Simulation summary

[mBJ] moissanite-6H (carborundum): electron effective mass = 0.54 electron masses; vs experiment: electron mass 0.61 m_e (6H)
[r²SCAN] Sc₂CaHfO₆ (space group R-3, no. 148), under 3 GPa (remark: doubtful): electron effective mass = 1.43 electron masses